| crystal | space group | system | theory | remark | result |
|---|---|---|---|---|---|
| PtNi2Cu3Al6 | P4mm, tetragonal | substitutional Pd on the Ni site (site 1 of 2), sublattice concentration 1/8 | GGA-PBEsol | - | density of states within about 0.4 eV of the Fermi energy 0.260 states/eV per atom |
| PdCuZnAl | - | thin (110)-oriented layer, ~11 Å thick | LDA | - | work function 4.79 eV |
| D03 Ta3W(110) surface | - | 9.2 Å thick layer | r²SCAN | - | γ_surf 2.74 J/m² |
| ordered WPd6In0.5Ga0.5 | I4/mmm, tetragonal | - | PET-OMat-S (machine-learned potential) | - | volume 15.5 Å³/atom |
| MgCd5S6 | P3m1 | neutral Cd vacancy (site 3 of 5), 48-atom cell, from the pure elements | r²SCAN+D4 | - | formation energy E_f 4.64 eV |
| La2Sc2Bi2P(100) surface | I4/mmm, tetragonal | 12.1 Å thick layer | r²SCAN | - | γ_surf 0.78 J/m² |
| Co2PtNi2Al5 | P4/mmm, tetragonal | - | MACE-MPA-0 (machine-learned potential) | - | compression modulus 184 GPa |
| Pd3Ni2(110) surface | C2/c, monoclinic | 8.2 Å thick layer | SevenNet-l3i5 (machine-learned potential) | - | γ_surf 1.56 J/m² |
| IrAl2O6 | P42/mnm, tetragonal | neutral O vacancy (site 2 of 2), 36-site supercell | BLYP | - | density of states within about 0.4 eV of the Fermi energy 0.450 states/eV per atom |
| V2Ir3Al | P4/mmm, tetragonal | substitutional Zn on the Al site, sublattice concentration 1/4 | rVV10 | - | density of states within about 0.4 eV of the Fermi energy 0.804 states/eV per atom |
| V2GeO6 | C2/m | - | GGA-PBEsol | - | compression modulus 136 GPa |
| Nb12PtSn3 | Pmmm, orthorhombic | neutral Nb vacancy (site 1 of 5), 32-atom simulation cell, with respect to the elemental phases | PET-OMAD-S (machine-learned potential) | - | formation energy E_f 2.32 eV |
| In2Ga5Sb7 | Cm | As substituting for Sb (site 3 of 7), 1 in 21 | TM | doubtful: it includes the strain energy of another functional's geometry | substitutional energy -0.42 eV |
| YbCoNiSi2 | F222, orthorhombic | - | TM | 4f moments left out | total magnetic moment per atom 0.09 μB per atom |
| Ge5Se3S3 | Cm | - | r²SCAN | - | density of states within about 0.4 eV of the Fermi energy 0.351 states/eV per atom |
| FeBi2F8 | C2/m | - | GGA-PBEsol | - | GH 25.82 GPa; E_Hill 69.35 GPa; maximum site-projected spin moment 3.427 Bohr magnetons; isotropic Poisson ratio (VRH) 0.343; polycrystalline P-wave velocity 4.060 km/s; polycrystalline transverse sound velocity 1.986 km/s |
| rock-salt LaS | Fm-3m, cubic | neutral La vacancy, 32-site supercell | r²SCAN | - | density of states within about 0.4 eV of the Fermi energy 0.514 states/eV per atom |
| Ru4Ir5 | I4/mmm, tetragonal | neutral Ru vacancy, 27-site supercell | r²SCAN+SOC | - | density of states within about 0.4 eV of the Fermi energy 0.972 states/eV per atom |
| ordered Cd0.4Zn0.6Se | I-4m2, tetragonal | substitutional Cu on the Zn site (site 1 of 2), sublattice concentration 1/9 | GGA-PBEsol | doubtful: it relaxed to a cell whose proportions differ from the given one's by over 8% | substitutional energy 1.59 eV |
| ordered Cd0.875Hg0.125Se0.875Te0.125 | Cm, monoclinic | neutral Cd vacancy (site 1 of 7), 32-atom simulation cell, with respect to the elemental phases | LDA | doubtful: it includes the strain energy of another functional's geometry | formation energy E_f 3.05 eV |
| InGeTe | R-3m, rhombohedral | freestanding sheet, 2L | HSE12 | - | calculated smallest direct gap 0.632 eV |
| AcCN2F | P21/m | (010) surface, 12.3 Å film | mBEEF | - | CBM depth below vacuum 1.18 eV |
| Mg3Y3PdGa2 | P31m, trigonal | neutral Mg-on-Ga antisite, 27-site supercell | r²SCAN+SOC | - | density of states within about 0.4 eV of the Fermi energy 0.686 states/eV per atom |
| ScTaS4 | P2/m | sheet, 3 layers | r²SCAN+D3(BJ) | - | calculated Eg 0.36 eV |
| Hf5ZrC2N4 | P-3m1 | neutral Hf vacancy (site 2 of 3), 36-atom cell | r²SCAN-L | - | density of states within about 0.4 eV of the Fermi energy 0.228 states/eV per atom |
| Ge4Si3 | Cm, monoclinic | neutral Li interstitial, in the germanium-rich limit, using a cell of 42 atoms | HSE06 | doubtful: it includes the strain energy of another functional's geometry | formation energy E_f 0.60 eV |
| Pt4Pd5Ge4(101) surface | I4/m, tetragonal | 7.4 Å thick layer | HSE06 | - | density of states within about 0.2 eV of the Fermi energy 0.321 states/eV per atom |
| ordered WVS2.5Te1.5 | P3m1, trigonal | substitutional Mo on the W site (next to 6 Te), sublattice concentration 1/6 | rVV10 | - | density of states within about 0.4 eV of the Fermi energy 0.381 states/eV per atom; spin polarisation near the Fermi level -22.47 %; M_tot per cell 4.758 Bohr magnetons; maximum site-projected spin moment 0.808 Bohr magnetons |
| ThCo9Si2 | I41/amd, tetragonal | neutral Co vacancy (10-fold site), 24-atom simulation cell, with respect to the elemental phases | r²SCAN+rVV10 | doubtful: it includes the strain energy of another functional's geometry | formation energy E_f 1.44 eV |
| TaGeSb(100) surface | P4/nmm, tetragonal | 5.6 Å thick layer | r²SCAN+SOC | - | density of states within about 0.2 eV of the Fermi energy 0.787 states/eV per atom |
| SrCuSb | P63/mmc, hexagonal | substitutional Lu on the Sr site, doped with 25% lutetium | r²SCAN | - | length of lattice vector a 4.474 Å; c 8.568 Å; doped-site bond distance d_avg, averaged over the 12 nearest neighbours 3.083 Å; relative variation of the volume per atom -5.390 % |
| Rb3LuSc2Po6 | C2/m | - | LDA (VWN) | doubtful | electron band mass 0.61 m_0 |